[r2SCAN+D4] Sb4S3SeTe2 (Pm): CBM effective mass = 0.18 m_e
[r2SCAN meta-GGA] YSc2Al3N6 (Cm): CBM effective mass = 0.54 m_e
[DFT (PBEsol)] trigonal MgCd2ZnS4 (P3m1): CBM effective mass = 0.16 m_e
[PBE+D3(BJ)] CsRbGeF6 (F-43m): CBM effective mass = 0.70 m_e
[RPBE] monoclinic MgGeO3 (C2/m): CBM effective mass = 0.34 m_e
[DFT (PBE)] GeCrTe3, isolated sheet: CBM effective mass = 0.64 m_e
[WC] monoclinic Zn3Si2GeN6 (C2/m) (remark: doubtful): CBM effective mass = 0.41 m_e
[r2SCAN meta-GGA] orthorhombic Bi4O4TeSe (Cmmm): CBM effective mass = 0.17 m_e
[DFT (PBEsol)] orthorhombic Sc5Al3N8 (Cmm2) (remark: doubtful): CBM effective mass = 0.33 m_e
[DFT (PBEsol)] Ag4TiS4 (I-42m) (remark: doubtful): CBM effective mass = 0.95 m_e
[DFT (PBEsol)] orthorhombic Li9BiSb2 (Immm) (remark: doubtful): CBM effective mass = 0.36 m_e
[DFT (PBE)] rhombohedral YInAl2O6 (R32): CBM effective mass = 0.35 m_e
[DFT (PBEsol)] rhombohedral In3AlO6 (R3): CBM effective mass = 0.21 m_e
[DFT (PBE)] tetragonal Ba3SrSc2Nb2O12 (P4mm) (remark: doubtful): CBM effective mass = 0.45 m_e
[DFT (PBE)] rhombohedral Mg2SnGeO6 (R3): CBM effective mass = 0.30 m_e
[DFT (PBEsol)] In2Al2BAs5 (Cm): CBM effective mass = 0.08 m_e
[vdW-DF-cx] tetragonal ScInN2 (P4/mmm): CBM effective mass = 0.12 m_e
[DFT (PBEsol)] Mg2CdZn2S5 (R3m): CBM effective mass = 0.19 m_e
[PBE+D3(BJ)] trigonal Ga2SeS (P3m1), isolated sheet, 2 ML: CBM effective mass = 0.18 m_e
[r2SCAN+D3(BJ)] monoclinic In4Te2SeS (Cm), isolated sheet, 2 ML: CBM effective mass = 0.19 m_e
[DFT-LDA] beta-ZrNCl, isolated sheet, 2 ML: CBM effective mass = 0.58 m_e
[WC] rhombohedral MgZnHfSnO6 (R3): CBM effective mass = 0.33 m_e
[DFT (PBEsol)] YAlScGaN4 (Cm): CBM effective mass = 0.43 m_e
[DFT (PBEsol)] monoclinic ZnHfO2F2 (Cm): CBM effective mass = 0.49 m_e